Compound & Space group & Case & Functional & Remark & Substitution energy E$_{sub}$ [eV] \\
\hline
LaAlO$_3$ & I4/mcm & Sn at the Al position (Sn$_{\mathrm{Al}}$), 1 in 8 & DFT (PBE) & - & 7.11 \\
NbVO$_5$ & Cm & Ta at the Nb position (Ta$_{\mathrm{Nb}}$), 1 in 4 & DFT (PBEsol) & - & -0.56 \\
HfZr$_3$CN$_3$ & Pmmm & W at the Hf position (W$_{\mathrm{Hf}}$), 1 in 4 & r2SCAN meta-GGA & doubtful & 4.13 \\
InGaAl2P4 & Pm & Hg substituting for In, 1 in 4 & PET-OMat-S+D3(BJ) (machine-learned potential) & - & 1.28 \\
LiOH & P4/nmm & Pd at the Li position (Pd$_{\mathrm{Li}}$), under -1% of biaxial strain in the (001) plane, 1 in 8 & SCAN & doubtful: it includes the strain energy of another functional's geometry & 5.03 \\
MgZnSi2O6 & R3 & Ge substituting for Si (site 1 of 2), 1 in 8 & DFT-LDA & doubtful & 3.21 \\
Sn2S2SeTe & P3m1 & Sb substituting for Te, under +1% of biaxial strain in the (0001) plane (on the ordered crystal's own axes), 1 in 4 & PET-OMat-S (machine-learned potential) & doubtful: it includes the strain energy of another functional's geometry & 0.53 \\
Al$_2$Bi$_2$Te$_3$ & R$\bar{3}$m & Br at the Te position (Br$_{\mathrm{Te}}$) (3-fold site), 1 in 12 & DFT (PBEsol) & - & -0.64 \\
h-TiAl$_2$ & - & Nb at the Ti position (Nb$_{\mathrm{Ti}}$), 1 in 12 & DFT (PBEsol) & - & 0.20 \\
wurtzite AlN & - & Sc at the Al position (Sc$_{\mathrm{Al}}$), 1 in 18 & DFT (PBEsol) & doubtful & 0.09 \\
NaLi$_6$Sc & R$\bar{3}$m & Ga at the Li position (Ga$_{\mathrm{Li}}$) (next to 4 Li, 1 Na and 3 Sc), 1 in 24 & r2SCAN meta-GGA & doubtful: it includes the strain energy of another functional's geometry & -1.73 \\
bcc Mo & - & substitutional Pb atom (Pb$_{\mathrm{Mo}}$), 1 in 32 & DFT (PBEsol) & - & 1.99 \\
InAl3N4 & P3m1 & Si substituting for Al (site 1 of 3), 1 in 12 & MACE-MPA-0 (machine-learned potential) & - & 0.66 \\
WMoTe$_4$ & P$\bar{6}$m2 & Sb at the Te position (Sb$_{\mathrm{Te}}$) (next to 3 Mo), 1 in 16 & MS2 & doubtful: it includes the strain energy of another functional's geometry & 1.17 \\
Ga$_3$Al$_2$As$_5$ & Cm & Bi at the As position (Bi$_{\mathrm{As}}$) (site 4 of 5), 1 in 15 & MS2 & doubtful: it includes the strain energy of another functional's geometry & 1.39 \\
CrSi$_2$ & I4/mmm & vanadium at the Cr position, 1 in 9 & r2SCAN meta-GGA & doubtful: it includes the strain energy of another functional's geometry & -0.25 \\